Simulation summary

In5Al3As4Sb4 [R3m], neutral Al-on-In antisite (site 3 of 5), 64-atom cell, from the pure elements by r2SCAN => E_form -0.16 eV
Ge5Si2C [Cmm2], neutral Va_{C} center, 32-atom host supercell, chemical potentials taken from the elemental phases by HSE06 (remark: doubtful: it includes the strain energy of another functional's geometry) => E_form -0.35 eV
Co2NiCuAl4 [P4/mmm], neutral Va_{Ni} center, 32-atom host supercell, chemical potentials taken from the elemental phases by PET-OMat-S (machine-learned potential) => E_form 0.98 eV
Lu4PtCd [F-43m], neutral Va_{Cd} center, 24-atom host supercell, chemical potentials taken from the elemental phases by PET-OMat-S (machine-learned potential) => E_form 2.00 eV
NbCuAl2 [P4/mmm], neutral Al vacancy, 32-atom cell, from the pure elements by PBEsol => E_form 2.70 eV
Sc3Ru4Si [P4/mmm], neutral Ru-on-Si antisite, 32-atom cell, from the pure elements by AM05 (remark: doubtful: it includes the strain energy of another functional's geometry) => E_form 2.46 eV
Zr2TiSn2Se10 [P3m1], neutral Va_{Se} center (site 7 of 10), 45-atom host supercell, chemical potentials taken from the elemental phases by vdW-DF-cx (remark: doubtful: it includes the strain energy of another functional's geometry) => E_form 1.28 eV
NaSr2InBr6 [R3], neutral Va_{Br} center (site 1 of 2), 30-atom host supercell, chemical potentials taken from the elemental phases by PBEsol => E_form 3.87 eV
InGa7Sb8 [Pmm2], neutral Li interstitial, 32-atom cell, from the pure elements by r2SCAN (remark: doubtful: it includes the strain energy of another functional's geometry) => E_form -0.05 eV
CoPt6Ni5 [P4/mmm], neutral Pt_{Ni} center (site 2 of 3), 48-atom host supercell, chemical potentials taken from the elemental phases by r²SCAN+rVV10 (remark: doubtful: it includes the strain energy of another functional's geometry) => E_form 0.21 eV
CrAl8 [I4/mmm], neutral Cr_{Al} center (next to 11 Al and 1 Cr), 27-atom host supercell, Cr-rich regime by r2SCAN => E_form -0.30 eV
Si6GeSn5 [Cm], neutral Si vacancy (site 4 of 6), 36-atom cell, from the pure elements by PET-OMAD-S (machine-learned potential) => E_form 0.56 eV